r²SCAN run on Ca8BiSbTe4Br2 (C222) finished: density ρ = 4.268 g/cm³, mean NN distance = 3.132 Å, a-axis length = 9.008 Å, lattice parameter b = 12.65 Å, c = 9.024 Å, average distance from Bi to its 6 nearest neighbors = 3.136 Å
HISS run on Ga4GeSb2Te (I-42m), (100) surface, 12.1 Å film (remark: doubtful: it includes the strain energy of another functional's geometry) finished: specific surface energy = 0.88 J/m2
MS-B86bl run on TaNbC(11-20) slab (P3m1), 4.7 Å film (remark: doubtful: it includes the strain energy of another functional's geometry) finished: specific surface energy = 3.24 J/m2
GGA-PBEsol run on Cs2Rb2Cd4Sb3As (I4mm) finished: density of states within about 0.4 eV of the Fermi energy = 0.106 states/eV per atom, isotropic shear modulus μ (Hill approximation) = 11.39 GPa, VRH Young's modulus = 28.80 GPa, highest Γ-point phonon frequency of the simulation cell = 152.4 1/cm, mixing enthalpy with respect to P4mm CsRbCd2Sb2 and P4mm CsRbCd2As2 = 7.909 meV atom⁻¹, polycrystalline Poisson's ratio ν (Hill average) = 0.264